Task: estimate the r2SCAN+rVV10 result for C20H24Cl2N8Ru (space group I4, #79).
Answer: bulk modulus 12 GPa

Task: estimate the r2SCAN result for Sc6NbTe2 (space group P-62m).
Answer: resistivity times mean free path along worst axis 35.5 ×10⁻¹⁶ Ω m²

Q: What does r2SCAN give for Mn5PdS8 (space group F-43m, #216)?
A: The shear modulus is 21.3 GPa, the Young's modulus is 58.5 GPa, the Poisson ratio is 0.37, the density is 4.15 g/cm³, the hydrostatic bulk modulus is 76.9 GPa and the universal anisotropy index is 2.2.

Task: estimate the r2SCAN result for Y6ZnSi2S14 (space group P3, #143).
Answer: energy of formation -1.85 eV/atom